Relaxed structures from a DFT study of interstitial F at the metastable form of the coincidence interface of tetragonal MoSi2(110) with O-terminated α-quartz SiO2(0001)

They can include metastable forms and reference structures, such as a clean host or a free molecule. Learned potentials proposed many of the starting structures, and made any amorphous part.

A slab (Mo47O84Si129, net moment 3.6 μB), relaxed in r2SCAN with the first 48 atoms held:
260
Lattice="13.5521 0 0 6.7438 11.755 0 0 0 35.91" pbc="T T F"
Si 11.629 4.915 14.984
Si 16.412 6.561 15.229
Si 6.897 3.696 15.343
Si 12.889 10.057 15.307
Si 10.749 0.169 15.443
Si 2.037 1.526 15.464
O 11.441 3.391 15.498
Si 7.869 8.209 15.552
O 16.243 5.187 16.089
O 13.506 8.804 16.125
O 2.252 0.127 16.235
O 16.265 7.817 16.206
O 7.321 2.45 16.288
O 6.627 4.956 16.338
O 11.479 5.898 16.261
O 17.121 10.687 16.451
O 12.354 11.065 16.483
O 11.217 1.247 16.599
O 8.364 7.029 16.608
O 7.086 9.258 16.568
O 1.825 2.641 16.655
Si 11.406 2.902 17.094
Si 16.162 5.183 17.779
Si 13.852 8.949 17.808
Si 11.579 5.293 17.901
Si 15.999 10.393 17.863
Si 7.041 2.45 17.971
Si 7.023 5.032 18.02
Si 9.335 6.453 18.048
Si 6.999 10.368 17.986
Si 11.564 10.442 18.001
Si 2.583 2.683 18.193
Mo 13.804 3.891 18.23
Mo 16.165 7.792 18.203
Mo 9.335 11.605 18.162
Mo 18.325 11.553 18.248
Mo 4.813 3.811 18.348
Mo 9.316 3.824 18.268
Si 13.864 6.447 18.31
Mo 7.016 7.773 18.266
Mo 11.55 7.816 18.341
Mo 13.792 11.643 18.301
Si 9.194 1.23 18.445
Si 4.851 1.255 18.372
Si 4.839 6.353 18.38
Si 9.421 9.106 18.389
Si 18.327 9.046 18.489
Si 13.203 1.589 18.633
O 3.884 2.5 6.499
O 10.233 9.236 6.72
O 4.849 1.265 6.785
O 8.743 5.084 6.784
O 5.333 7.547 6.796
O 12.912 1.065 6.859
O 15.031 11.199 6.994
O 15.06 5.229 7.104
O 7.739 10.995 7.832
Si 4.484 2.3 7.989
O 8.238 6.042 7.982
O 17.545 9.386 7.967
Si 13.524 0.509 8.24
Si 9.963 9.829 8.201
O 15.645 4.26 8.251
Si 9.055 4.678 8.317
Si 5.047 8.118 8.279
O 9.102 11.27 8.272
O 16.189 9.047 8.383
Si 15.357 10.52 8.404
O 5.635 3.255 8.57
Si 14.592 5.44 8.642
O 10.54 4.717 8.893
O 6.381 8.692 8.982
O 9.108 8.713 9.008
O 11.331 10.259 8.957
O 12.28 0.002 9.146
O 14.404 1.546 9.118
O 8.249 3.498 9.054
O 13.104 5.116 9.102
O 3.602 1.769 9.21
O 14.008 10.096 9.207
O 4.314 7.107 9.31
O 16.299 11.524 9.263
O 15.158 6.664 9.516
Si 6.762 3.434 9.706
Si 11.735 4.975 9.939
Si 7.733 8.615 9.85
Si 2.192 1.688 9.992
Si 12.587 10.153 9.962
Si 17.698 11.652 10.049
Si 16.593 6.888 10.261
O 6.507 4.815 10.504
O 7.724 7.21 10.649
O 6.722 2.179 10.713
O 2.07 3.104 10.765
O 11.422 6.334 10.757
O 12.42 8.812 10.848
O 10.798 1.256 10.915
O 11.863 3.721 10.95
O 7.772 9.841 10.917
O 17.89 10.371 11.037
O 12.563 11.44 10.954
O 2.284 0.484 11.08
O 3.321 5.501 11.056
O 16.437 8.127 11.301
Si 7.168 5.938 11.453
Si 6.377 0.981 11.725
Si 11.923 7.547 11.701
Si 11.229 2.507 11.81
Si 2.564 4.262 11.754
Si 8.369 10.995 11.862
Si 17.182 9.346 12.06
O 8.473 5.293 12.171
O 14.734 4.812 12.392
O 7.763 0.601 12.494
O 6.016 6.385 12.496
O 9.909 3.068 12.576
O 13.177 7.019 12.578
O 10.685 8.012 12.658
O 7.107 11.529 12.729
O 5.238 1.487 12.771
O 3.619 3.654 12.811
O 9.533 10.405 12.835
O 12.355 1.985 12.86
O 16.082 10.185 12.916
O 18.325 8.709 13.031
Si 9.236 4.377 13.247
Si 14.057 5.912 13.349
Si 5.43 7.356 13.639
Si 15.216 11.385 13.561
Si 13.138 0.824 13.658
Si 4.446 2.577 13.665
Si 10.252 9.214 13.65
O 10.439 5.233 13.93
O 15.244 6.666 14.123
O 13.087 5.095 14.349
O 8.139 3.956 14.356
O 11.607 9.698 14.394
O 9.471 0.507 14.527
O 4.319 6.571 14.508
O 14.038 10.762 14.459
O 18.806 11.709 14.536
O 14.227 1.552 14.611
O 3.372 1.827 14.619
O 5.531 3.379 14.558
O 6.722 7.721 14.56
O 9.173 8.723 14.779
Mo 1.444 1.857 20.423
Si 8.217 3.178 20.431
Si 10.449 4.476 20.381
Si 14.954 4.501 20.424
Si 14.994 7.117 20.445
Si 12.704 8.429 20.44
Si 8.196 11.011 20.419
Si 12.712 10.992 20.43
Si 17.192 11.009 20.416
Si 3.675 0.538 20.473
Si 8.175 0.525 20.533
Mo 5.933 1.86 20.544
Mo 10.476 1.85 20.517
Si 3.694 3.201 20.494
Si 12.691 3.279 20.451
Si 5.947 4.452 20.461
Mo 3.679 5.803 20.535
Mo 8.199 5.798 20.476
Mo 12.715 5.815 20.491
Si 5.955 7.086 20.5
Si 10.464 7.105 20.471
Si 8.159 8.384 20.459
Si 17.175 8.393 20.544
Mo 5.944 9.702 20.54
Mo 14.967 9.702 20.537
Si 12.715 0.451 20.597
Mo 10.431 9.72 20.553
Si 4.825 1.217 22.726
Si 9.358 1.225 22.71
Si 13.868 1.237 22.742
Si 2.546 2.524 22.72
Mo 9.334 3.829 22.747
Mo 13.847 3.824 22.727
Si 7.081 5.136 22.736
Si 11.587 5.148 22.729
Si 4.792 6.426 22.729
Si 9.303 6.426 22.711
Si 13.82 6.449 22.715
Si 9.324 9.056 22.728
Si 13.84 9.061 22.726
Si 18.361 9.055 22.735
Si 16.076 10.349 22.736
Si 7.075 2.523 22.755
Si 11.587 2.526 22.762
Mo 4.814 3.828 22.759
Si 16.098 5.14 22.751
Mo 7.063 7.733 22.763
Mo 11.573 7.749 22.753
Mo 16.092 7.74 22.766
Si 7.061 10.349 22.756
Si 11.579 10.357 22.761
Mo 9.295 11.684 22.752
Mo 13.826 11.668 22.771
Mo 18.341 11.671 22.762
Si 3.69 0.538 25.006
Si 12.712 0.549 25.014
Si 8.211 0.57 25.006
Mo 1.437 1.879 24.994
Mo 5.941 1.868 24.989
Mo 10.484 1.866 25.042
Si 3.696 3.186 25.029
Si 8.2 3.172 25.009
Si 5.931 4.47 25.038
Si 10.455 4.484 25
Si 14.964 4.496 25.015
Mo 3.675 5.779 24.992
Mo 12.697 5.804 24.989
Si 5.923 7.082 24.996
Si 10.44 7.1 24.96
Si 14.968 7.134 25.012
Si 8.186 8.39 24.993
Si 17.227 8.408 24.98
Mo 5.925 9.707 24.966
Mo 10.435 9.701 24.985
Mo 14.963 9.715 24.999
Si 8.186 11.011 25.019
Si 12.709 10.995 25.04
Si 17.214 11.003 25.029
Si 12.7 3.195 25.084
Mo 8.189 5.785 25.065
Si 12.725 8.423 25.078
Si 13.82 1.411 27.141
Si 2.663 2.31 27.228
Mo 9.39 3.747 27.184
Mo 4.785 3.796 27.223
Mo 13.888 3.916 27.22
Mo 7.026 7.736 27.154
Mo 11.544 7.759 27.216
Mo 16.118 7.806 27.177
Si 18.367 9.019 27.226
Si 7.05 10.188 27.187
Mo 9.226 11.601 27.218
Mo 13.813 11.658 27.176
Mo 18.389 11.66 27.22
Si 4.867 1.19 27.255
Si 7.032 2.484 27.256
Si 11.633 5.14 27.292
Si 16.131 5.337 27.261
Si 4.782 6.449 27.279
Si 13.879 6.472 27.27
Si 9.328 9.022 27.251
Si 11.493 10.365 27.31
Si 16.058 10.387 27.261
Si 9.353 1.165 27.372
Si 7.011 5.083 27.415
Si 9.325 6.394 27.407
Mo 11.555 2.518 27.535
Mo 13.787 9.097 27.678
Si 2.517 3.789 28.933
Si 7.081 11.734 28.924
Si 7.597 6.691 29.238
Si 8.666 4.721 29.325
Si 12.745 7.209 29.344
Si 14.979 7.723 29.407
